{"formula": "Ta3NbMo2", "sg": "P4/mmm", "xc": "DFT-PBEsol", "stiffness matrix element C33 [GPa]": 331.4, "stiffness matrix element C44 [GPa]": 56.35, "Poisson's ratio (Hill)": 0.363, "longitudinal sound velocity vl (polycrystalline) [km s⁻¹]": 4.806, "transverse elastic wave velocity in the polycrystal [km s⁻¹]": 2.227, "Debye temperature ΘD from the average sound velocity [K]": 292.0}
{"formula": "Ti2RhNiSb2", "sg": "R3m", "xc": "DFT-PBEsol", "stiffness matrix element C33 [GPa]": 229.1, "stiffness matrix element C44 [GPa]": 63.13, "Poisson's ratio (Hill)": 0.323, "longitudinal sound velocity vl (polycrystalline) [km s⁻¹]": 5.378, "transverse elastic wave velocity in the polycrystal [km s⁻¹]": 2.751, "Debye temperature ΘD from the average sound velocity [K]": 351.5}
{"formula": "In3AlAs2Sb2", "sg": "R3m", "xc": "DFT-PBEsol", "stiffness matrix element C33 [GPa]": 95.07, "stiffness matrix element C44 [GPa]": 21.66, "Poisson's ratio (Hill)": 0.301, "empirical Vickers hardness estimate [GPa]": 3.485}
{"formula": "tetragonal Sr2RuRhSi2", "sg": "P-4m2", "xc": "DFT-PBEsol", "stiffness matrix element C33 [GPa]": 13.63, "stiffness matrix element C44 [GPa]": 29.77, "Poisson's ratio (Hill)": 0.163}
{"formula": "tetragonal Pt2PdCu3", "sg": "P4/mmm", "xc": "DFT-PBEsol", "stiffness matrix element C33 [GPa]": 224.5, "stiffness matrix element C44 [GPa]": 101.9, "Poisson's ratio (Hill)": 0.363, "longitudinal sound velocity vl (polycrystalline) [km s⁻¹]": 4.535, "transverse elastic wave velocity in the polycrystal [km s⁻¹]": 2.106, "Debye temperature ΘD from the average sound velocity [K]": 298.8}
{"formula": "Ni4Al", "sg": "I4/m", "xc": "DFT-PBEsol", "stiffness matrix element C33 [GPa]": 278.7, "stiffness matrix element C44 [GPa]": 123.8, "Poisson's ratio (Hill)": 0.322, "longitudinal sound velocity vl (polycrystalline) [km s⁻¹]": 6.320, "transverse elastic wave velocity in the polycrystal [km s⁻¹]": 3.240, "Debye temperature ΘD from the average sound velocity [K]": 488.6}
{"formula": "tetragonal SrTiNiAs2", "sg": "I-4m2", "xc": "DFT-PBEsol", "stiffness matrix element C33 [GPa]": 86.34, "stiffness matrix element C44 [GPa]": 28.79, "Poisson's ratio (Hill)": 0.306, "longitudinal sound velocity vl (polycrystalline) [km s⁻¹]": 4.433, "transverse elastic wave velocity in the polycrystal [km s⁻¹]": 2.342, "Debye temperature ΘD from the average sound velocity [K]": 289.4}
{"formula": "Sc5Ru4Au", "sg": "P4/mmm", "xc": "DFT-PBEsol", "stiffness matrix element C33 [GPa]": 230.8, "stiffness matrix element C44 [GPa]": 50.16, "Poisson's ratio (Hill)": 0.318, "longitudinal sound velocity vl (polycrystalline) [km s⁻¹]": 5.211, "transverse elastic wave velocity in the polycrystal [km s⁻¹]": 2.695, "Debye temperature ΘD from the average sound velocity [K]": 353.3}
{"formula": "tetragonal NiTaO4", "sg": "I41md", "xc": "DFT-PBEsol", "stiffness matrix element C33 [GPa]": 393.3, "stiffness matrix element C44 [GPa]": 100.6, "largest local spin magnetic moment μ_spin [μ_B]": 0.790, "Poisson's ratio (Hill)": 0.309, "longitudinal sound velocity vl (polycrystalline) [km s⁻¹]": 6.345, "transverse elastic wave velocity in the polycrystal [km s⁻¹]": 3.335}
{"formula": "tetragonal Rh4PtAl5", "sg": "P4/mmm", "xc": "DFT-PBEsol", "stiffness matrix element C33 [GPa]": 264.1, "stiffness matrix element C44 [GPa]": 109.3, "Poisson's ratio (Hill)": 0.317, "longitudinal sound velocity vl (polycrystalline) [km s⁻¹]": 5.956, "transverse elastic wave velocity in the polycrystal [km s⁻¹]": 3.083, "Debye temperature ΘD from the average sound velocity [K]": 432.8}
{"formula": "LaRhGa3", "sg": "I4mm", "xc": "DFT-PBEsol", "stiffness matrix element C33 [GPa]": 143.2, "stiffness matrix element C44 [GPa]": 34.01, "Poisson's ratio (Hill)": 0.356, "longitudinal sound velocity vl (polycrystalline) [km s⁻¹]": 4.178, "transverse elastic wave velocity in the polycrystal [km s⁻¹]": 1.977, "Debye temperature ΘD from the average sound velocity [K]": 247.0}
{"formula": "trigonal RbScGeCl6", "sg": "P312", "xc": "DFT-PBEsol", "stiffness matrix element C33 [GPa]": 14.72, "stiffness matrix element C44 [GPa]": 7.34, "Poisson's ratio (Hill)": 0.352, "longitudinal sound velocity vl (polycrystalline) [km s⁻¹]": 3.086, "transverse elastic wave velocity in the polycrystal [km s⁻¹]": 1.476, "Debye temperature ΘD from the average sound velocity [K]": 158.4}
{"formula": "trigonal Ga2AlN2As", "sg": "P3m1", "xc": "DFT-PBEsol", "stiffness matrix element C33 [GPa]": 213.5, "stiffness matrix element C44 [GPa]": 44.99, "Poisson's ratio (Hill)": 0.313}
{"formula": "MgLa2N2", "sg": "I4/mmm", "xc": "DFT-PBEsol", "stiffness matrix element C33 [GPa]": 133.3, "stiffness matrix element C44 [GPa]": 63.55, "Poisson's ratio (Hill)": 0.245, "longitudinal sound velocity vl (polycrystalline) [km s⁻¹]": 5.386, "transverse elastic wave velocity in the polycrystal [km s⁻¹]": 3.128, "Debye temperature ΘD from the average sound velocity [K]": 388.0}
{"formula": "rhombohedral Ca4Pt2Pd", "sg": "R-3m", "xc": "DFT (r2SCAN)", "stiffness matrix element C33 [GPa]": 84.69, "stiffness matrix element C44 [GPa]": 30.72, "Poisson's ratio (Hill)": 0.303, "longitudinal sound velocity vl (polycrystalline) [km s⁻¹]": 3.745, "transverse elastic wave velocity in the polycrystal [km s⁻¹]": 1.990, "Debye temperature ΘD from the average sound velocity [K]": 229.9}
{"formula": "tetragonal ordered Ca3Ga0.5Al0.5", "sg": "I4/mmm", "xc": "DFT-PBEsol", "stiffness matrix element C33 [GPa]": 35.59, "stiffness matrix element C44 [GPa]": 22.16, "Poisson's ratio (Hill)": 0.214, "longitudinal sound velocity vl (polycrystalline) [km s⁻¹]": 4.769, "transverse elastic wave velocity in the polycrystal [km s⁻¹]": 2.877, "Debye temperature ΘD from the average sound velocity [K]": 297.7}